First-principles data

Task: estimate the HSE06+D3 result for triclinic SnSi₃As₄S₄ (P1).
Answer: mean distance from Sn to its 4 nearest neighbours 2.519 Å

Q: What does DFT-r2SCAN give for SnSi2N4 (Pm)?
A: The mean distance from Sn to its 4 nearest neighbours is 1.997 Å.

Q: What does DFT-HSE06 give for Li2SnS3 (Cc)?
A: The mean distance from Sn to its 4 nearest neighbours is 2.407 Å.

Q: What does DFT-r2SCAN give for triclinic Ag₂SnGeSi₂P₆ (P1)?
A: The mean distance from Sn to its 4 nearest neighbours is 2.510 Å.